DFT results

Calculations on a 2D sheet of Mg2MnCl6 with r2SCAN meta-GGA yield a lattice parameter a of 3.655 Å, a lattice constant b of 19.00 Å and a thickness excluding van der Waals radii of 2.765 Å. With r2SCAN meta-GGA, we obtain for a Ni_Pd center (10-fold site) in ScPdSn (space group P-62c, #190) (sublattice concentration 1/12) (remark: doubtful: the k-mesh, or the interpolation on it, may be too coarse) a lattice parameter a of 7.457 Å and a lattice parameter c of 7.210 Å.